Task: estimate the r2SCAN result for La1 N2 O1 Ta1 [P3221].
Answer: m_e* 0.37 mₑ